compound & space group & case & functional & remark & result \\
\hline
gaseous WPhF5⁻ & - & doublet, anion of: pentafluoro(phenyl)tungsten & ωB97X-D3(BJ) & - & Hirshfeld atomic charge of W 0.69 e; Hirshfeld charge on the phenyl ligand -0.39 e; minimum Hirshfeld charge on a single F atom -0.33 e; most positive F net atomic charge by Hirshfeld partitioning -0.21 e; spin population (Hirshfeld) of the tungsten atom 0.79; Hirshfeld spin population on the phenyl ligand 0.04 \\
alpha-quartz SiO2 & P3221 & N on O's site, with the pure elements as reservoirs & r²SCAN with HSE06 band edges & not checked against measurements & defect formation energy with EF halfway between the VBM and CBM 5.17 eV; q minimizing the formation energy E_f(q) at EF = Eg/2 above the VBM -1 e \\
amorphous Si₂₈B₆P₄O₇₅ (BPSG, 3 B : 2 P : 14 Si) & - & one He atom, at one cell's lowest site, centred 3.08 Å from the nearest atom of the undisturbed glass, closest contact He to O 3.08 Å, at rest & r²SCAN+rVV10 & the glass is a bond-switching model & highest harmonic eigenfrequency of the guest with the glass immobilised 100 cm-1; ω_harm of the guest (2nd highest mode, fixed host) 90 cm-1 \\
Br + I system (two neutral atoms in free space) & - & lowest electronic state found, relative to the separate atoms & scalar-relativistic MP2 & not checked against measurements & pair interaction energy at an interatomic distance of 1.3 Å 69.27 eV; pair interaction energy at an interatomic distance of 1.4 Å 46.20 eV; pair interaction energy at an interatomic distance of 1.5 Å 30.17 eV; pair interaction energy at an interatomic distance of 1.6 Å 19.09 eV; pair interaction energy at an interatomic distance of 1.8 Å 6.356 eV; pair interaction energy at an interatomic distance of 2 Å 0.684 eV \\
rutile-type TiO₂ with 2 substitutional Ga on the Ti sublattice and 1 vacancy on the O sublattice per 8-formula-unit cell & - & lowest arrangement found, (001) film at +2% biaxial strain, space group P1, the ideal rutile cell's axes a ≤ b, single domain at 0 K and fixed strain & r²SCAN+rVV10 with PBEsol's Born charges and ε∞ & this method missed its lab check; the cell is polar, so this may be a frozen ferroelectric's response; r2SCAN+rVV10 missed a lab check of how strain shifts anatase's soft mode; undoped rutile TiO2 comes out much too soft & induced out-of-plane polarisation at a field of 1 MV/cm, in the softer sense 4.52 μC/cm²; out-of-plane Wst at 1 MV/cm (softer field polarity) 2.27 J/cm³ \\
the aqueous cleavage of the Ta-O bond of TaO(OH)2-OTaO(OH)2 (a cluster model of Ta2O5) by acid hydrolysis with H3O⁺ & - & 1 further explicit water, etchant at 1 mol/L, hydrolysis & ωB97M-V/C-PCM//B3LYP-D4 & this method missed its lab check; the change with temperature is unreliable; rough, as its top isn't a saddle; the metal has fewer neighbors than in many solids, so may react far more easily than its film; the metal may hold too few waters; with so few waters the separated reactants lie too high, so the etchant seems too reactive; ωB97M-V's barriers on metals are below measured ones; forms with a further bridge, which can be much lower, were left out & log10 k (Eyring, per bond, k in s⁻¹, 80 °C, 1 M etchant) -5.0; log10 k (Eyring, per bond, k in s⁻¹, 160 °C, 1 M etchant) -1.9 \\
L10 CuAu & - & averaged over orientations, single crystal with fully diffuse surfaces & RPBE + a Boltzmann size-effect model & not checked against measurements; its bulk resistivity comes from a calculation that missed its lab check; the lattice has imaginary phonons at 295 K in one or more functionals & resistivity at 295 K for a film thickness of 5 nm 10.7 μΩ·cm; resistivity at 295 K for a film thickness of 10 nm 7.28 μΩ·cm; resistivity at 295 K for a film thickness of 20 nm 5.39 μΩ·cm; resistivity at 295 K for a film thickness of 50 nm 4.16 μΩ·cm \\
C-substituted Hf₀.₅Zr₀.₅O₂ (monoclinic, P21/c) with a C cation fraction of 6.25% & - & stress-free, one quasi-random Hf15Zr15C2O64 cell & HSE06 on r²SCAN+rVV10 geometries & not checked against measurements & HOMO energy relative to the polar Pca2_1 phase, anion-aligned -0.06 eV; anion-aligned conduction band edge, with the polar Pca21 phase's conduction band edge as zero 0.09 eV \\